Calculated properties

Compound	Symmetry	Functional	Result
rhombohedral SrBi2TiO6	R3, #146	r2SCAN + SOC	valence-band spin splitting 22 meV; energy separation of the spin-split conduction bands 460 meV
monoclinic K3LaBi2S6	C2/m, #12	r2SCAN + SOC	valence-band spin splitting 0.00 meV; spin-splitting parameter α of the valence band 0.00 eV Å; energy separation of the spin-split conduction bands 0.00 meV; spin-splitting coefficient α for conduction electrons 0.00 eV Å
monoclinic Na2Cd3Si3O10	C2/c, #15	r2SCAN + SOC	valence-band spin splitting 0.00 meV; spin-splitting parameter α of the valence band 0.00 eV Å; energy separation of the spin-split conduction bands 0.00 meV; spin-splitting coefficient α for conduction electrons 0.00 eV Å
monoclinic BaLaAgTe3	P21/m, #11	r2SCAN + SOC	valence-band spin splitting 0.00 meV; spin-splitting parameter α of the valence band 0.00 eV Å; energy separation of the spin-split conduction bands 0.00 meV; spin-splitting coefficient α for conduction electrons 0.00 eV Å
Cs3Hf2P5S18	Cc	r2SCAN + SOC	valence-band spin splitting 0.00 meV; energy separation of the spin-split conduction bands 0.00 meV
Na6MgS4	P63mc	r2SCAN + SOC	valence-band spin splitting 0.00 meV; energy separation of the spin-split conduction bands 0.00 meV
trigonal Tl2SnTeO6	P-31c, #163	r2SCAN + SOC	valence-band spin splitting 0.00 meV; spin-splitting parameter α of the valence band 0.00 eV Å; energy separation of the spin-split conduction bands 0.00 meV; spin-splitting coefficient α for conduction electrons 0.00 eV Å
C12H14N2	P21	r2SCAN + SOC	valence-band spin splitting 0.00 meV; energy separation of the spin-split conduction bands 0.00 meV